Calculated properties

formula & space group & system & theory & remark & net magnetic moment [μB/atom] \\
\hline
Na₃PuO₄ & Fmmm, no. 69 & +1.2% (001) biaxial strain & GGA-PBEsol & - & 0.4 \\
FeIr8 & I4/mmm & - & r²SCAN & - & 0.2 \\
MnPd11 & Immm & spins ferromagnetic & GGA-PBEsol & - & 0.4 \\
BaCrF6 & R-3m & spins alternating (10-10) planes & HSE06 & - & 0.0 \\
BaIrPtO6 & P312 & - & M06-SX & - & 0.3 \\
Fe₂RhCo₂NiGa₂ & P-4m2, no. 115 & - & AM05+SOC & - & 1.1 \\
Mn₂Co₃NiAu₂N & Fmm2, no. 42 & - & LDA & - & 1.1 \\
CrFCl₂ & Immm, no. 71 & under biaxial strain of +2% in the (001) plane, other dimensions fixed & DD-r²SCANH & - & 0.8 \\
RbCrI3 & C2/m & spins alternating (001) planes & GGA-PBEsol & - & 0.0 \\
Ti₂CoPt₂CuAl₂ & P-4m2, no. 115 & - & N12 & not the ground state & 0.2 \\
Ti₃Cu₄ & I4/mmm, no. 139 & -1.2% (001) biaxial strain & r²SCAN & - & 0.1 \\
Mn₂Fe₃Ga₃ & Pmmm, no. 47 & - & rMS-RPBEl & - & 1.5 \\